First-principles data

splitting of CH2OH* into co-products CH2* and OH* on the (111) face of iridium | harmonic transition-state theory on rev-vdW-DF2 (remark: this method missed its lab check on barriers; further bonds break past the saddle) | log10 k_fwd (s⁻¹) at 200 °C: 7.2 | log10 k_fwd (s⁻¹) at 300 °C: 8.6 | log10 k_fwd (s⁻¹) at 400 °C: 9.5 | 300 °C reverse rate constant per site at unit coverages, log10(k/s⁻¹): 8.5
splitting of Mo(CH2CHCH2)(CO)2* into co-products Mo(CO)2* and CH2CHCH2* on the (321) face of molybdenum | harmonic transition-state theory on r2SCAN+rVV10//rev-vdW-DF2 (remark: the same calculation in rev-vdW-DF2 missed its lab check on barriers; the barrier may be far too high, as the path may not begin at the reactant's lowest pose; DFT didn't follow the whole path) | log10 k_fwd (s⁻¹) at 200 °C: 2.3 | log10 k_fwd (s⁻¹) at 300 °C: 4.1 | log10 k_fwd (s⁻¹) at 400 °C: 5.4 | 300 °C reverse rate constant per site at unit coverages, log10(k/s⁻¹): 2.3
the reaction RuCl2* → RuCl* + Cl* on Ru(0001) | harmonic transition-state theory on r2SCAN+rVV10//rev-vdW-DF2 (remark: the same calculation in rev-vdW-DF2 missed its lab check on barriers) | log10 k_fwd (s⁻¹) at 200 °C: 9.3 | log10 k_fwd (s⁻¹) at 300 °C: 9.9 | log10 k_fwd (s⁻¹) at 400 °C: 10.3 | 300 °C reverse rate constant per site at unit coverages, log10(k/s⁻¹): 7.0
CH3CH2CH2CH2(a) → CH3CH2CH2CH(a) + H(a) on the Rh(111) facet | harmonic transition-state theory on optB88-vdW//rev-vdW-DF2 (remark: the same calculation in rev-vdW-DF2 missed its lab check on barriers) | log10 k_fwd (s⁻¹) at 200 °C: 9.0 | log10 k_fwd (s⁻¹) at 300 °C: 9.7 | log10 k_fwd (s⁻¹) at 400 °C: 10.2 | 300 °C reverse rate constant per site at unit coverages, log10(k/s⁻¹): 7.6